First-principles data

Within DFT (r2SCAN), Sc2AgAl (Fm-3m) is found to have a net transport spin polarization along the majority-spin direction of 0.00 %, a ħω_p (minimum over directions) of 3.48 eV, a largest principal value of the plasma frequency tensor of 3.48 eV, a resistivity–mean free path product of 17.4 10⁻¹⁶ Ω m², a ρ × λ (best axis) of 17.4 10⁻¹⁶ Ω m² and a resistivity times electron mean free path along the axis where the product is largest of 17.4 10⁻¹⁶ Ω m².